Calculated properties

optB88-vdW//rev-vdW-DF2 gives the bond scission of adsorbed MoO(CH<sub>2</sub>CHCH<sub>2</sub>) that gives Mo(CH<sub>2</sub>CHCH<sub>2</sub>)* and O* on molybdenum (321) (remark: this method puts whole depositions too far uphill) a ΔE of reaction with adsorbates at infinite separation of -0.16 eV.
r²SCAN+rVV10//rev-vdW-DF2 predicts that the conversion of surface-bound Al(CH3)3Cl and RuCl3 into surface-bound Al(CH3)2Cl and Ru(CH3)Cl3 on Ru(0001) (remark: this method puts whole depositions too far uphill; a bond is so stretched that an adsorbate may be little more than its pieces) has a ΔE of reaction with adsorbates at infinite separation of -0.12 eV.